crystal & space group & case & functional & remark & result \\
\hline
hydroxylated α-Al2O3(0001), with 15.3 bridging OH per nm² & - & ordered monolayer of the aminosilane C12H29NSi (O-H* + R-SiMe2(NMe2) → O-SiMe2R* + HNMe2, R = octyl) & optB88-vdW on rev-vdW-DF2 geometries & this kind of calculation missed its lab check & optimal packing density among 2.04, 2.56 and 3.41 (lowest energy per molecule) 2.04 molecules/nm² \\
hexagonal lanthanum(III) oxide & - & native O interstitial, charge state +1, total spin 1/2, approximate point group Ci (-1) & DFT-HSE06 & this charge is never the stable one & total net spin on lanthanum atoms 0.01 electrons; total net spin on oxygen atoms 0.99 electrons \\
low-density amorphous InGaZnO4 (5.53 g/cm³) & - & O atom (bonded to 2 In and 1 Ga at 1.86 to 2.15 Å), defect-free, melt-quenched sample 3 & DFT-r2SCAN & such values missed their lab check; a learned potential made the glass; the sign means little, as η is near 1 & electric quadrupole coupling constant C_Q of the O-17 nucleus 5.04 MHz; electric-field-gradient (EFG) asymmetry η 0.93 \\
H-covered Si(001)-2×1, strained by −3.0% in its plane & - & reaction SiCl2(g) + H* → SiHCl2* (insertion in a surface bond) at a surface Si atom, periodic surface cell, 2.22 nm² & ωB97M-V//r2SCAN+rVV10 & not checked against measurements & adsorption energy before reaction (negative if bound) -0.44 eV; product energy referenced to the separated reactants -1.78 eV \\
HfF4(100) & - & reaction Hf* + 4 F* + 3 CH3OH(g) → Hf vacancy + HfF(OCH3)3(g) + 3 HF(g) at a top Hf atom (originally bonded to 6 F), 1.52 nm² cell & RPBE//r2SCAN+rVV10 & r2SCAN+rVV10 missed its lab check on which materials etch & overall reaction energy per atom removed 2.28 eV \\
monoclinic hafnium dioxide & P21/c, monoclinic & H at an interstitial site adjacent to Ba on the Hf site, charge -1, C1 symmetry, local vibrational mode: the 2nd highest of 2, a bend or wag of H across its bond to O & HSE06 at r2SCAN's lattice & - & wave number within the harmonic approximation 1021 cm⁻¹ \\
wurtzite AlN with Zn on 16.7% of the cation sites and Si on 16.7% of the cation sites & - & (0001) film at +2% biaxial strain, one quasi-random Al32Zn8Si8N48 cell & DFT-r2SCAN & the same calculation in r2SCAN+rVV10 missed its lab check & k_t^2 6.9 % \\
SiGe (F-43m) with Bi on 1.56% of the Ge sites (3.7×10²⁰ cm⁻³) & - & ordered alloy, periodic array of neutral dopants, at the undoped r2SCAN lattice, no spin-orbit coupling & HSE06 on r2SCAN geometries & not checked against measurements & Fermi level relative to the conduction band minimum 0.133 eV \\
gaseous CoCl2(OH) & - & name: dichloro(hydroxo)cobalt & ωB97X-D3(BJ) & - & Hirshfeld partial charge on cobalt 0.47 e; partial charge per Cl atom (Hirshfeld) -0.18 e; Hirshfeld charge on the hydroxyl group -0.11 e; Hirshfeld atomic spin population of cobalt 2.95; Hirshfeld spin population per Cl atom 0.32; Hirshfeld spin population of the OH ligand 0.41 \\
ZnTe (zinc telluride) & - & H at an interstitial site adjacent to N on the Te site, charge 0, C3v symmetry, local vibrational mode: the 2nd highest of 5, a bend or wag of H across its bond to N, 2-fold degenerate & PBEsol at r2SCAN's lattice & - & harmonic mode frequency ω (64-site supercell, Brillouin zone sampled at one point) 853 cm⁻¹ \\
extra sodium atom in a borosilicate glass with four B to 15 Si atoms & - & charge state q = +1, arithmetic mean over cells & RPA on r2SCAN's orbitals & not checked against measurements; the glass is a bond-switching model; from 1 of 2 cells & Δ(migration barrier) vs r2SCAN, 10 Å from the lowest-energy site -0.02 eV \\
amorphous Si3N4 with surface densities of 4.3 NH2 and 4.3 NH per nm² & - & reaction [C5HF6O2]* + RuO4 → [C5HF6O2]O2RuO2* at a full inhibitor layer of hexafluoroacetylacetone (enol) (bound by Hhfac + NH2* → C5HO2F6* + NH3; 1.7 per nm²), simulation cell cross-section 1.16 nm² & r2SCAN+rVV10 & one patch of a glass that a learned potential made; the slab has a lower form & d_short(C-O) of the reacting pairs at the TS 1.95 Å; longer reacting C–O bond distance at the saddle point 2.08 Å \\
ZrO2 (Pca2₁) doped with Ce at 25% of the cation sublattice & - & zero stress, single Zr24Ce8O64 SQS, homogeneous polarization switching via the tetragonal phase & r2SCAN+rVV10 & the polar phase is strongly distorted & mean anion displacement relative to the cations 0.410 Å; effective charge of an anion over its travel -1.96 e \\
gas-phase reaction TiEt4 → TiHEt3 + C2H4 & - & - & r2SCAN-D4//PBE0-D3(BJ) & not checked against measurements & enthalpy of reaction at 298 K 141.7 kJ mol⁻¹ \\
the gas-phase dissociative electron attachment e⁻ + CH2CN → CH2C⁻ + N & - & parent molecule: cyanomethyl radical & CCSD(T)//ωB97X-D3(BJ) & not checked against measurements & thermodynamic energy threshold E_thr at 0 K 5.81 eV \\
hydroxylated monoclinic ZrO2 (-111) surface with a bridging OH density of 4.5 nm⁻² & - & reaction O-H* + MoO2Cl2 → O-MoO2Cl* + HCl at a full inhibitor layer of butanal (bound by butanal + H* → C4H9O*; 3.0 per nm²), less one molecule per cell,, supercell area 1.33 nm², p_gas = 10 Pa & transition-state theory on optB88-vdW//r2SCAN+rVV10 & not checked against measurements; from a constrained structure, not a true saddle; other bonds change too; the products lie above the transition state; with estimated vibrations & log10(net TOF / s⁻¹) at 250 °C, without competing reactions 3.9; log10(net TOF / s⁻¹) at 400 °C, without competing reactions 4.2; log10(net TOF / s⁻¹) at 550 °C, without competing reactions 4.1 \\